Simulation summary

| Crystal | Method | Total magnetic moment per atom [μB per atom] |
|---|---|---|
| β-Ta2N | DFT-r2SCAN | 0.00 |